Simulation summary

| crystal | case | functional | remark | result |
|---|---|---|---|---|
| near-interface P vacancy, Al₂O₃ on In-terminated (001) InP | 1.9 Å into the InP from interface 2, the lower cation-terminated (001) face of InP against Al2O3, at a site bonded to 4 In | HISS | one site in one model; the defect moves or rebonds away from this site; includes a wider rearrangement of the stack; the same calculation in HSE06 missed its lab check | transition level above valence band of InP (+3/+1) 1.30 eV |
| indium dangling bond with two P neighbours and one O neighbour plus an added F atom, near a HfO₂/InP(001) (In-terminated) interface | 1.0 Å into the InP from interface 2, the lower cation-terminated (001) face of InP against HfO2 | TASK | one site in one model; a lower structure may be missing; the passivant doesn't stay bonded at the defect; the defect moves or rebonds away from this site; its depth differs with its charge; the same calculation in HSE06 missed its lab check | transition level above valence band of InP (+2/0) 0.50 eV |